## MoFePt$_{2}$(110) surface (P4/mmm), 7.7 Å film
EAM (force field) results
specific surface energy: 2.40 J/m^2

## face-centered cubic Ni(110) surface, 14.7 Å film
GGA-PBEsol results
specific surface energy: 2.73 J/m^2
experiment: Ni (Fm-3m): mean surface energy = 2.3 J/m²

## vacancy-ordered double perovskite Rb2PdCl6 (Fm-3m), (111) surface, 11.4 Å film
PET-OMAD-S (machine-learned potential) results
specific surface energy: 0.07 J/m^2

## MgHf$_{2}$O$_{5}$(001) surface (Cmcm), 10.5 Å film
MACE-MPA-0 (machine-learned potential) results
specific surface energy: 1.63 J/m^2

## ordered In$_{0.4}$Ga$_{0.4}$Al$_{0.2}$P(010) surface (Imm2), 4.0 Å film
optB88-vdW results
remark: doubtful: it includes the strain energy of another functional's geometry
specific surface energy: 0.74 J/m^2

## CdZnS2 (P3m1), (11-20) surface, 8.0 Å film
GGA-PBE results
specific surface energy: 0.27 J/m^2

## Co$_{3}$Ni$_{2}$Si$_{10}$(001) surface (C2/m), 8.0 Å film
GGA-PBEsol results
specific surface energy: 2.06 J/m^2

## NaYS$_{2}$(11$\bar{2}$0) surface (R$\bar{3}$m), 7.9 Å film
rSCAN results
remark: doubtful: it includes the strain energy of another functional's geometry
specific surface energy: 0.91 J/m^2